ordered CuGa₀.₅Al₀.₅SSe (space group C2)
functional: GGA-PBEsol
mh* (harmonic average over directions): 0.374 m₀

ordered CdSe₀.₇₅Te₀.₂₅ (space group Cm), +1.2% (100) biaxial strain
functional: vdW-DF-cx
mh* (harmonic average over directions): 0.188 m₀
E_strain: 1.931 meV per atom
mean in-plane stress σ∥ (positive = tensile): 0.829 GPa